Simulation summary

With DFT (r2SCAN), we obtain for the 193Ir Mössbauer spectrum of Al<sub>3</sub>Ir (P6<sub>3</sub>/mmc, No. 194) an Ir isomer shift δ (vs. Ir metal) of 0.58 mm/s.